Calculated properties

Within r2SCAN on r2SCAN+rVV10 geometries, a surface Hf atom (bonded to 5 O, and to O of the adsorbate; 1.4 Å below the adsorbate-free surface's top heavy atom) beside reacted W(CO)6 (turned into C6H2NO6W (with NH2 from the slab, on Hf)) on aminated monoclinic HfO2(001) with 3.8 × 10¹⁴ cm⁻² bridging NH2 and 3.8 × 10¹⁴ cm⁻² bridging OH (coverage 0.95 × 10¹⁴ cm⁻²) (remark: the surface is metastable, as it has a lower form; other products may be lower) is found to have a net Bader charge of the hafnium atom in the ground state of 2.58 e and a net Bader charge of the core-ionized hafnium atom, core-hole charge included of 2.72 e.

single Hf atom on freestanding 1H-phase MoSe2 monolayer with both Se atoms removed from each of two neighbouring columns (at its landing site) was studied in r2SCAN+rVV10, where its net Bader charge of Hf equals 1.40 e, its Hirshfeld spin population of Hf, N↑ − N↓ equals 0.00 μB, its net spin magnetization equals 0.0 μB, its minimum Hf–Se distance equals 2.62 angstrom and its minimum Hf–Mo distance equals 2.63 angstrom.